We ran scalar-relativistic ωB97M-V on an isolated pair of neutral La and Bi atoms (lowest electronic state found, relative to the separate atoms) (remark: not checked against measurements) and found that its interatomic potential at 0.4 Å is 9724.8 eV, its interatomic potential at 0.45 Å is 6859.4 eV, its interatomic potential at 0.5 Å is 4987.0 eV, its interatomic potential at 0.6 Å is 2742.2 eV, its interatomic potential at 0.7 Å is 1593.6 eV and its interatomic potential at 0.8 Å is 979.0 eV.

We ran rev-vdW-DF2 on the reaction Rh(EtCp)(cod)(g) + 81/2 H2O2(g) → Rh(s) + 15 CO2(g) + 51 H2O(g) (cod: 1,5-cyclooctadiene) (remark: this method missed its lab check, putting depositions too far uphill) and found that its electronic reaction energy ΔE_r is -124.59 eV, its Gibbs free energy change at 200 °C for gaseous reactants and products each at 1 bar is -141.56 eV, its Gibbs free energy change at 300 °C for gaseous reactants and products each at 1 bar is -144.91 eV and its Gibbs free energy change at 400 °C for gaseous reactants and products each at 1 bar is -148.17 eV.

We ran ωB97M-V//PBE0-D3(BJ) on the gas-phase reaction GaMe2(OMe) → GaMe(OMe) + Me (remark: not checked against measurements) and found that its bond dissociation enthalpy (BDE) at 298 K is 314.5 kJ mol⁻¹, its Gibbs free energy of reaction at 298 K and 1 bar is 268 kJ mol⁻¹, its Gibbs free energy of reaction at 500 K and 1 bar is 235 kJ mol⁻¹ and its Gibbs free energy of reaction at 700 K and 1 bar is 203 kJ mol⁻¹.

We ran optB88-vdW//r2SCAN+rVV10 on trimethylaluminium adsorbed on bare Cu(111) (0.88 nm² cell) (remark: not checked against measurements) and found that its molecular adsorption energy (negative if bound) is -0.77 eV.

We ran r2SCAN molecular dynamics on the recoil ejection of Cl from the surface of (100)-oriented Si0.5Ge0.5 (2×1 surface reconstruction, termination of 1 Cl/dimer atom) (1.22 nm² slab at 0 K, Cl launched at 5.278 eV along the outward normal from 0.11 Å below the top atom, 1 bond to substrate Si, single run) and found that its surface-normal KE of Cl (t = 10.02 fs) is 4.24 eV, its surface-normal KE of Cl (t = 22.23 fs) is 2.79 eV, its surface-normal KE of Cl (t = 37.58 fs) is 1.62 eV, its surface-normal KE of Cl (t = 58.19 fs) is 0.82 eV and its surface-normal KE of Cl (t = 82.04 fs) is 0.50 eV.

We ran scalar-relativistic MP2 on the isolated neutral Xe–W diatomic system (lowest-energy electronic solution found, vs. two non-interacting atoms) (remark: not checked against measurements) and found that its interatomic potential at 0.6 Å is 2330.5 eV, its interatomic potential at 0.7 Å is 1339.2 eV, its interatomic potential at 0.8 Å is 796.3 eV, its interatomic potential at 0.9 Å is 496.3 eV, its interatomic potential at 1 Å is 319.6 eV and its interatomic potential at 1.1 Å is 209.4 eV.

When the isolated neutral Re–Au diatomic system (head-on approach along the lowest potential curve found, at the stated c.m. energy) is calculated with scalar-relativistic PBE0 (remark: not checked against measurements; lacks spin-orbit coupling, which matters here), the minimum approach distance at an energy of 1 eV is 2.031 Å, the minimum approach distance at an energy of 3 eV is 1.933 Å, the minimum approach distance at an energy of 10 eV is 1.747 Å, the minimum approach distance at an energy of 30 eV is 1.516 Å, the minimum approach distance at an energy of 100 eV is 1.247 Å and the minimum approach distance at an energy of 300 eV is 1.012 Å.

When a surface Si atom (bonded to 3 Si, and to F of the adsorbate; 2.0 Å below the adsorbate-free surface's top heavy atom) beside reacted HfF4 (turned into ClF4Hf (with Cl from the slab, on Si)) on Si(100)-(2×1), with one Cl on each dimer atom (coverage 0.85 per nm²) is calculated with r2SCAN ΔSCF on r2SCAN+rVV10 geometries (remark: its lab check passed, but had no case like this; other products may be lower), the Si 2p3/2 core-level binding energy (CLBE, from the surface's pre-adsorption vacuum level, aligned to one measured peak) is 106.21 eV, the E_B(Si 2p3/2) − E_B(substrate Si 2p3/2) is 1.29 eV, the Si 2p3/2 initial-state shift vs. the substrate line is 0.94 eV and the core-hole screening contribution to the Si 2p3/2 BE shift relative to the substrate signal is 0.35 eV.

We ran harmonic transition-state theory on rev-vdW-DF2 on the elementary step cyclo[C(CH2CH3)(O)CCHCHCH]* + O* -> cyclo[C(CH2CH3)(O)CCCHCH]* + OH* on the Ru(10-15) surface (remark: this method missed its lab check on barriers) and found that its log₁₀(k_1/s⁻¹), forward step, per site with θ = 1 for each adsorbed reactant, T = 200 °C is -1.8, its log₁₀(k_1/s⁻¹), forward step, per site with θ = 1 for each adsorbed reactant, T = 300 °C is 0.9, its log₁₀(k_1/s⁻¹), forward step, per site with θ = 1 for each adsorbed reactant, T = 400 °C is 2.7 and its 300 °C reverse rate constant per site at unit coverages, log10(k/s⁻¹) is 1.7.

We ran a collision-limit estimate on PBE0-D3(BJ) on the gas-phase reaction [AlCl2(OH)]2 → 2 AlCl2(OH) (remark: not checked against measurements) and found that its upper bound on log10(k∞/s⁻¹) at 200 °C is -8.9, its upper bound on log10(k∞/s⁻¹) at 300 °C is -3.8 and its upper bound on log10(k∞/s⁻¹) at 400 °C is -0.2.

When an In atom (neighbours O at 2.14, 2.17, 2.17, 2.23, 2.30 and 2.35 Å; nearest metal Zn at 3.06 Å; 4.6 Å from the defect) at an O vacancy (charge +1; the missing O was bonded to 1 In and 3 Zn; nearest metals Zn at 1.9 Å, Zn at 1.9 Å, Zn at 2.5 Å, In at 2.6 Å and In at 3.3 Å) in amorphous In-Zn-O with In:Zn = 1:3 is calculated with r2SCAN (remark: not checked against measurements; a learned potential made the glass; it may ionize in a larger cell; this method's Ga and In couplings were 30 to 70% too small in two measured radicals; the isotropic part lacks core polarization; this form is never the stable one in HSE06), the ¹¹⁵In Fermi contact hyperfine coupling is 80.1 MHz, the smallest-magnitude principal value of the ¹¹⁵In hyperfine tensor is 79.4 MHz, the intermediate-magnitude principal value of the ¹¹⁵In hyperfine tensor is 79.6 MHz and the principal hyperfine parameter A_ii of ¹¹⁵In (largest in magnitude) is 81.2 MHz.

We ran r2SCAN on a Si dangling bond (backed by two O and one Si) with Sb in place of the Si near the interface of SiO2 on Si(110) (1.4 Å from interface 1 on the amorphous SiO2 side) (remark: one site in one model; shallow levels aren't counted) and found that its stable charge state throughout the Si band gap is 0.00 e.